According to r2SCAN, MoV₃Hf₂ (R3̄m) has a reflectance (450 nm) of 62 %, a reflectance (550 nm) of 64 %, a reflectance (633 nm) of 60 % and a reflectance (650 nm) of 60 %. According to r2SCAN, Ni₃Y₄Ge (Pmm2) has a field gradient Vzz (Ge) of -3.58 ×10²¹ V/m², a field gradient's asymmetry (Ge) of 0.07, a quadrupole coupling size (Ge) of 17.0 MHz and a highest NQR line (Ge) of 2.82 MHz. According to r2SCAN, Np₂MnNiS₅ (Cmc2₁) has a nearest neighbours (Ni–S) of 2.22 Å, a nearest neighbours (Mn–S) of 2.52 Å and a nearest neighbours (Np–S) of 2.83 Å. According to r2SCAN, ordered PbZr₀.₅Ti₀.₅O₃ (R3) has a volume of 13.6 Å³/atom.